Computed values

Formula; System; Theory; Remark; Result
oxygen vacancy (V_O) in amorphous indium gallium zinc oxide with In:Ga:Zn = 3:2:1; 174-atom sample no. 4; HSE06 (relaxed in HSE06) + transition-state theory with r2SCAN prefactors; "a learned potential made the glass; not checked against measurements; corrected for the glass's own relaxation; a lower path may be missing"; "log10 of the defect's diffusivity in cm²/s (charge +2, at 100 °C) -22.5; log10 of the defect's diffusivity in cm²/s (charge +2, at 200 °C) -18.0; log10 of the defect's diffusivity in cm²/s (charge +2, at 300 °C) -15.0; log10 of the defect's diffusivity in cm²/s (charge +2, at 400 °C) -12.9"
oxygen vacancy (V_O) in amorphous indium gallium zinc oxide with In:Ga:Zn = 1:2:1; 171-atom sample no. 6; r2SCAN + transition-state theory; "a learned potential made the glass; not checked against measurements"; "log10 of the defect's diffusivity in cm²/s (at 100 °C, Fermi level at the conduction band minimum, with trapping at charge 0) -19.7; log10 of the defect's diffusivity in cm²/s (at 200 °C, Fermi level at the conduction band minimum, with trapping at charge 0) -15.9; log10 of the defect's diffusivity in cm²/s (at 300 °C, Fermi level at the conduction band minimum, with trapping at charge 0) -13.5; log10 of the defect's diffusivity in cm²/s (at 400 °C, Fermi level at the conduction band minimum, with trapping at charge 0) -11.8"
an O vacancy in amorphous InGaZnO4 (cooled at 3 K/ps); mean over samples; HSE06 (relaxed in HSE06) + transition-state theory with r2SCAN prefactors; "a learned potential made the glass; not checked against measurements"; "log10 of the defect's diffusivity in cm²/s (at 100 °C, Fermi level at the conduction band minimum, with trapping at charge 0) -22.7; log10 of the defect's diffusivity in cm²/s (at 200 °C, Fermi level at the conduction band minimum, with trapping at charge 0) -18.0; log10 of the defect's diffusivity in cm²/s (at 300 °C, Fermi level at the conduction band minimum, with trapping at charge 0) -15.0; log10 of the defect's diffusivity in cm²/s (at 400 °C, Fermi level at the conduction band minimum, with trapping at charge 0) -12.9"
interstitial H in amorphous Ga-Zn oxide (Ga:Zn = 1:2); 156-atom sample no. 5; HSE06 + transition-state theory with r2SCAN prefactors; "a learned potential made the glass; the activation energy is too high, to judge by measurements"; "log10 of the defect's diffusivity in cm²/s (at 100 °C, Fermi level at the conduction band minimum, with trapping at charge -1) -20.3; log10 of the defect's diffusivity in cm²/s (at 200 °C, Fermi level at the conduction band minimum, with trapping at charge -1) -16.4; log10 of the defect's diffusivity in cm²/s (at 300 °C, Fermi level at the conduction band minimum, with trapping at charge -1) -13.9; log10 of the defect's diffusivity in cm²/s (at 400 °C, Fermi level at the conduction band minimum, with trapping at charge -1) -12.1"
oxygen vacancy (V_O) in amorphous indium gallium zinc oxide with In:Ga:Zn = 10:1:1; mean over samples; HSE06 + transition-state theory with r2SCAN prefactors; "a learned potential made the glass; not checked against measurements"; "log10 of the defect's diffusivity in cm²/s (at 100 °C, Fermi level at the conduction band minimum, with trapping at charge 0) -18.9; log10 of the defect's diffusivity in cm²/s (at 200 °C, Fermi level at the conduction band minimum, with trapping at charge 0) -15.2; log10 of the defect's diffusivity in cm²/s (at 300 °C, Fermi level at the conduction band minimum, with trapping at charge 0) -12.9; log10 of the defect's diffusivity in cm²/s (at 400 °C, Fermi level at the conduction band minimum, with trapping at charge 0) -11.3"
H_i in a-Ga-Zn-O (Ga:Zn = 2:1); 168-atom sample no. 4; DD-PBE0 + transition-state theory with r2SCAN prefactors; "a learned potential made the glass; the activation energy is too high, to judge by measurements"; "log10 of the defect's diffusivity in cm²/s (at 100 °C, Fermi level at the conduction band minimum, with trapping at charge -1) -27.4; log10 of the defect's diffusivity in cm²/s (at 200 °C, Fermi level at the conduction band minimum, with trapping at charge -1) -21.6; log10 of the defect's diffusivity in cm²/s (at 300 °C, Fermi level at the conduction band minimum, with trapping at charge -1) -17.9; log10 of the defect's diffusivity in cm²/s (at 400 °C, Fermi level at the conduction band minimum, with trapping at charge -1) -15.2"
hydrogen interstitial (H_i) in a-In-Ga-Zn-O with In:Ga:Zn = 1:3:2; 168-atom sample no. 7; HISS + transition-state theory with r2SCAN prefactors; "a learned potential made the glass; the activation energy is too high, to judge by measurements"; "log10 of the defect's diffusivity in cm²/s (at 100 °C, Fermi level at the conduction band minimum, with trapping at charge -1) -19.4; log10 of the defect's diffusivity in cm²/s (at 200 °C, Fermi level at the conduction band minimum, with trapping at charge -1) -15.7; log10 of the defect's diffusivity in cm²/s (at 300 °C, Fermi level at the conduction band minimum, with trapping at charge -1) -13.3; log10 of the defect's diffusivity in cm²/s (at 400 °C, Fermi level at the conduction band minimum, with trapping at charge -1) -11.6"
H_i in a-In-Zn-O (In:Zn = 1:2); 156-atom sample no. 3; HSE06 (relaxed in HSE06) + transition-state theory with r2SCAN prefactors; "a learned potential made the glass; the activation energy is too high, to judge by measurements"; "log10 of the defect's diffusivity in cm²/s (charge +1, at 100 °C) -20.0; log10 of the defect's diffusivity in cm²/s (charge +1, at 200 °C) -15.9; log10 of the defect's diffusivity in cm²/s (charge +1, at 300 °C) -13.2; log10 of the defect's diffusivity in cm²/s (charge +1, at 400 °C) -11.2"
oxygen vacancy (V_O) in amorphous indium gallium zinc oxide with In:Ga:Zn = 5:1:3; mean over samples; HISS + transition-state theory with r2SCAN prefactors; "a learned potential made the glass; not checked against measurements"; "log10 of the defect's diffusivity in cm²/s (at 100 °C, Fermi level at the conduction band minimum, with trapping at charge 0) -21.7; log10 of the defect's diffusivity in cm²/s (at 200 °C, Fermi level at the conduction band minimum, with trapping at charge 0) -17.4; log10 of the defect's diffusivity in cm²/s (at 300 °C, Fermi level at the conduction band minimum, with trapping at charge 0) -14.6; log10 of the defect's diffusivity in cm²/s (at 400 °C, Fermi level at the conduction band minimum, with trapping at charge 0) -12.6"
oxygen vacancy (V_O) in amorphous indium gallium zinc oxide with In:Ga:Zn = 4:1:1; 174-atom sample no. 3; r2SCAN + transition-state theory; "a learned potential made the glass; not checked against measurements"; "log10 of the defect's diffusivity in cm²/s (at 100 °C, Fermi level at the conduction band minimum, with trapping at charge 0) -17.9; log10 of the defect's diffusivity in cm²/s (at 200 °C, Fermi level at the conduction band minimum, with trapping at charge 0) -14.6; log10 of the defect's diffusivity in cm²/s (at 300 °C, Fermi level at the conduction band minimum, with trapping at charge 0) -12.5; log10 of the defect's diffusivity in cm²/s (at 400 °C, Fermi level at the conduction band minimum, with trapping at charge 0) -11.0"
O vacancy in amorphous In–Ga–O with a cation ratio In:Ga of 2:1; 180-atom sample no. 5; DD-PBE0 + transition-state theory with r2SCAN prefactors; "a learned potential made the glass; not checked against measurements; corrected for the glass's own relaxation"; "log10 of the defect's diffusivity in cm²/s (charge +2, at 100 °C) -16.8; log10 of the defect's diffusivity in cm²/s (charge +2, at 200 °C) -13.7; log10 of the defect's diffusivity in cm²/s (charge +2, at 300 °C) -11.7; log10 of the defect's diffusivity in cm²/s (charge +2, at 400 °C) -10.3"
O vacancy in amorphous Ga–Zn–O with a cation ratio Ga:Zn of 1:1; 162-atom sample no. 1; HSE06 + transition-state theory with r2SCAN prefactors; "a learned potential made the glass; not checked against measurements"; "log10 of the defect's diffusivity in cm²/s (at 100 °C, Fermi level at the conduction band minimum, with trapping at charge 0) -27.7; log10 of the defect's diffusivity in cm²/s (at 200 °C, Fermi level at the conduction band minimum, with trapping at charge 0) -21.9; log10 of the defect's diffusivity in cm²/s (at 300 °C, Fermi level at the conduction band minimum, with trapping at charge 0) -18.0; log10 of the defect's diffusivity in cm²/s (at 400 °C, Fermi level at the conduction band minimum, with trapping at charge 0) -15.3"
O vacancy in amorphous In–Ga–O with a cation ratio In:Ga of 1:1; 180-atom sample no. 8; HSE06 (relaxed in HSE06) + transition-state theory with r2SCAN prefactors; "a learned potential made the glass; not checked against measurements"; "log10 of the defect's diffusivity in cm²/s (charge +2, at 100 °C) -23.3; log10 of the defect's diffusivity in cm²/s (charge +2, at 200 °C) -18.7; log10 of the defect's diffusivity in cm²/s (charge +2, at 300 °C) -15.7; log10 of the defect's diffusivity in cm²/s (charge +2, at 400 °C) -13.7"
oxygen vacancy (V_O) in amorphous indium gallium zinc oxide with In:Ga:Zn = 2:1:3; 162-atom sample no. 1; DD-PBE0 + transition-state theory with r2SCAN prefactors; "a learned potential made the glass; not checked against measurements; corrected for the glass's own relaxation"; "log10 of the defect's diffusivity in cm²/s (charge +2, at 100 °C) -25.6; log10 of the defect's diffusivity in cm²/s (charge +2, at 200 °C) -20.6; log10 of the defect's diffusivity in cm²/s (charge +2, at 300 °C) -17.3; log10 of the defect's diffusivity in cm²/s (charge +2, at 400 °C) -15.0"
interstitial H in amorphous Ga-Zn oxide (Ga:Zn = 5:1); 174-atom sample no. 3; HSE06 + transition-state theory with r2SCAN prefactors; "a learned potential made the glass; the activation energy is too high, to judge by measurements"; "log10 of the defect's diffusivity in cm²/s (charge +1, at 100 °C) -19.9; log10 of the defect's diffusivity in cm²/s (charge +1, at 200 °C) -15.8; log10 of the defect's diffusivity in cm²/s (charge +1, at 300 °C) -13.2; log10 of the defect's diffusivity in cm²/s (charge +1, at 400 °C) -11.4"
hydrogen interstitial (H_i) in a-In-Ga-Zn-O with In:Ga:Zn = 4:2:3; 168-atom sample no. 1; HSE06 (relaxed in HSE06) + transition-state theory with r2SCAN prefactors; "a learned potential made the glass; the activation energy is too high, to judge by measurements"; "log10 of the defect's diffusivity in cm²/s (charge +1, at 100 °C) -21.2; log10 of the defect's diffusivity in cm²/s (charge +1, at 200 °C) -16.7; log10 of the defect's diffusivity in cm²/s (charge +1, at 300 °C) -13.8; log10 of the defect's diffusivity in cm²/s (charge +1, at 400 °C) -11.8"